Simulation summary

Within r2SCAN+rVV10, orthorhombic Cs2AgP (Cmcm) is found to have a formation energy of -0.44 eV/atom.
In experiments on CdO (monteponite, Fm-3m), the formation enthalpy is -258.2 kJ/mol. trigonal CdO (cadmium monoxide) (P3m1) was studied in r2SCAN, where its formation energy equals -1.17 eV/atom.